Computed values

r2SCAN meta-GGA gives CaMgIn [#129] (at p = 2 GPa) a lattice constant a of 4.411 Å, a lattice constant c of 8.185 Å, a density of 3.737 g/cm³, a mean distance to the nearest neighbour of 3.068 Å, a shortest distance from Ca to its first shell of neighbours of 3.232 Å and a longest distance from Ca to its first shell of neighbours of 3.977 Å.

r2SCAN meta-GGA gives Be2SSe [#115] (at p = 2 GPa) a lattice constant a of 3.525 Å, a lattice constant c of 4.981 Å, a density of 3.462 g/cm³, a mean distance to the nearest neighbour of 2.139 Å, a shortest distance from Be to its first shell of neighbours of 2.120 Å and a longest distance from Be to its first shell of neighbours of 2.198 Å.